Computed values

We ran r2SCAN+rVV10 with HSE06 band edges on the Cu₂MgSiSe₄(010) (Pmn2₁)/BiVO₄(11-1) (C2/c) heterointerface and found that its valence offset (film less substrate) is 1.53 eV and its conduction offset (film less substrate) is 0.503 eV. When the SrMoO₄(001) (I4₁/a)/Rb₂PtC₂(10-10) (P-3m1) heterointerface is calculated with r2SCAN+rVV10 with HSE06 band edges, the valence offset (film less substrate) is -5.04 eV and the conduction offset (film less substrate) is -1.35 eV. We ran r2SCAN+rVV10 with HSE06 band edges on the SiS₂(100) (Ibam)/SrIn₂P₂(0001) (P6₃/mmc) heterointerface and found that its valence offset (film less substrate) is -2.88 eV and its conduction offset (film less substrate) is -0.00919 eV. We ran r2SCAN+rVV10 with HSE06 band edges on the InGaP₂(100) (P-4m2) [zincblende (110)]/SnO₂(100) (P4₂/mnm) heterointerface and found that its valence offset (film less substrate) is 3.04 eV and its conduction offset (film less substrate) is 1.97 eV. When the BaGeO₃(001) (P2₁2₁2₁)/ZrSe₃(001) (P2₁/m) heterointerface is calculated with r2SCAN+rVV10 with HSE06 band edges, the valence offset (film less substrate) is -1.03 eV and the conduction offset (film less substrate) is 3.53 eV. We ran r2SCAN+rVV10 with HSE06 band edges on the Y₂O₃(110) (Ia-3)/CdZnTe₂(100) (P-4m2) [zincblende (110)] heterointerface, lattice match 2 and found that its valence offset (film less substrate) is -2.21 eV and its conduction offset (film less substrate) is 1.94 eV. We ran r2SCAN+rVV10 with HSE06 band edges on the Bi₂TeO₅(100) (Aem2)/WS₂(0001) (P6₃/mmc) heterointerface and found that its valence offset (film less substrate) is -0.588 eV and its conduction offset (film less substrate) is 0.995 eV. When the LaCuOS(102) (P4/nmm)/Sb₂S₃(100) (Pnma) heterointerface is calculated with r2SCAN+rVV10 with HSE06 band edges, the valence offset (film less substrate) is 1.21 eV and the conduction offset (film less substrate) is 2.29 eV. We ran r2SCAN+rVV10 with HSE06 band edges on the PbTi₃O₇(001) (P2₁/m)/RuSb₂(010) (Pnnm) heterointerface and found that its valence offset (film less substrate) is -1.82 eV and its conduction offset (film less substrate) is 0.943 eV. When the ScVO₄(101) (I4₁/amd)/Si(111) (Fd-3m) heterointerface, lattice match 2 is calculated with r2SCAN+rVV10 with HSE06 band edges, the valence offset (film less substrate) is -3.32 eV and the conduction offset (film less substrate) is -0.298 eV. We ran r2SCAN+rVV10 with HSE06 band edges on R3m GeTe(11-20) on Fm-3m NdN(100) (remark: 4f levels left out) and found that its valence offset (film less substrate) is 0.567 eV and its conduction offset (film less substrate) is 0.777 eV. When the Ca₃SnO(100) (Pm-3m)/SnSe(010) (Cmcm) heterointerface is calculated with r2SCAN+rVV10 with HSE06 band edges, the valence offset (film less substrate) is 1.35 eV and the conduction offset (film less substrate) is 1.10 eV. When R-3c LaAlO3(10-14) on F-43m BP(110) is calculated with r2SCAN+rVV10 with HSE06 band edges, the valence offset (film less substrate) is -3.25 eV and the conduction offset (film less substrate) is 0.0477 eV. When the Ag₃PS₄(100) (Pmn2₁)/GaN(110) (F-43m) heterointerface is calculated with r2SCAN+rVV10 with HSE06 band edges, the valence offset (film less substrate) is -0.0601 eV and the conduction offset (film less substrate) is -0.768 eV. When the ScF₃(110) (Pm-3m)/Si(110) (Fd-3m) heterointerface, lattice match 2 is calculated with r2SCAN+rVV10 with HSE06 band edges, the valence offset (film less substrate) is -6.40 eV and the conduction offset (film less substrate) is 1.28 eV. We ran r2SCAN+rVV10 with HSE06 band edges on the CuNbO₃(021) (C2/m)/TeO₂(100) (P4₁2₁2) heterointerface, lattice match 2 and found that its valence offset (film less substrate) is 1.15 eV and its conduction offset (film less substrate) is -0.737 eV. When the CaO(100) (Fm-3m)/Ca₄As₂O(001) (I4/mmm) heterointerface is calculated with r2SCAN+rVV10 with HSE06 band edges, the valence offset (film less substrate) is -2.49 eV and the conduction offset (film less substrate) is 0.961 eV. When the Ag₃PS₄(100) (Pmn2₁)/Ca₄Sb₂O(001) (I4/mmm) heterointerface is calculated with r2SCAN+rVV10 with HSE06 band edges, the valence offset (film less substrate) is -2.17 eV and the conduction offset (film less substrate) is -1.24 eV. We ran r2SCAN+rVV10 with HSE06 band edges on the SiSe₂(100) (Ibam)/HfO₂(011) (Pbca) heterointerface and found that its valence offset (film less substrate) is 1.13 eV and its conduction offset (film less substrate) is -2.23 eV. We ran r2SCAN+rVV10 with HSE06 band edges on R-3m KErTe2(10-14) on I-42d CuGaS2(101) (remark: 4f levels left out) and found that its valence offset (film less substrate) is 0.469 eV and its conduction offset (film less substrate) is -0.0679 eV. We ran r2SCAN+rVV10 with HSE06 band edges on the ZnPtF₆(01-12) (R-3)/BaNiO₃(10-10) (P6₃/mmc) heterointerface and found that its valence offset (film less substrate) is -2.32 eV and its conduction offset (film less substrate) is -1.25 eV. When the SrCN₂(01-12) (R-3m)/MoTe₂(0001) (P6₃/mmc) heterointerface is calculated with r2SCAN+rVV10 with HSE06 band edges, the valence offset (film less substrate) is -0.348 eV and the conduction offset (film less substrate) is 2.85 eV. When the LaOCl(001) (P4/nmm)/SrTiO₃(100) (Pm-3m) heterointerface is calculated with r2SCAN+rVV10 with HSE06 band edges, the valence offset (film less substrate) is -1.51 eV and the conduction offset (film less substrate) is 0.757 eV. When P-421m BaSe3(100) on P63mc CdS(0001)A is calculated with r2SCAN+rVV10 with HSE06 band edges, the valence offset (film less substrate) is 0.165 eV and the conduction offset (film less substrate) is -0.168 eV. We ran r2SCAN+rVV10 with HSE06 band edges on the RbTmO₂(0001) (R-3m)/LuPO₄(100) (I4₁/amd) heterointerface (remark: 4f levels left out) and found that its valence offset (film less substrate) is 6.25 eV and its conduction offset (film less substrate) is 3.08 eV. When the Si(100) (Fd-3m)/CuPN₂(101) (I-42d) heterointerface is calculated with r2SCAN+rVV10 with HSE06 band edges, the valence offset (film less substrate) is 0.556 eV and the conduction offset (film less substrate) is -1.62 eV. When the Th₂N₂Te(103) (I4/mmm)/NaBr(110) (Fm-3m) heterointerface is calculated with r2SCAN+rVV10 with HSE06 band edges, the valence offset (film less substrate) is 3.16 eV and the conduction offset (film less substrate) is -0.136 eV. We ran r2SCAN+rVV10 with HSE06 band edges on the Sr₂B₂O₅(100) (P2₁/c)/CuGaS₂(101) (I-42d) heterointerface and found that its valence offset (film less substrate) is -2.63 eV and its conduction offset (film less substrate) is 1.36 eV. We ran r2SCAN+rVV10 with HSE06 band edges on the SrTiO₃(100) (Pm-3m)/BaZnOS(010) (Cmcm) heterointerface and found that its valence offset (film less substrate) is -0.702 eV and its conduction offset (film less substrate) is -0.744 eV. We ran r2SCAN+rVV10 with HSE06 band edges on the SrO(100) (Fm-3m)/BeSe(100) (F-43m) heterointerface and found that its valence offset (film less substrate) is -1.94 eV and its conduction offset (film less substrate) is -0.501 eV. When Fm-3m SnTe(100) on P21/c TaON(11-1) is calculated with r2SCAN+rVV10 with HSE06 band edges, the valence offset (film less substrate) is 2.69 eV and the conduction offset (film less substrate) is -0.137 eV. When the Si₂CN₄(100) (Aea2)/Ca₃SnO(110) (Pm-3m) heterointerface is calculated with r2SCAN+rVV10 with HSE06 band edges, the valence offset (film less substrate) is -3.80 eV and the conduction offset (film less substrate) is 1.73 eV.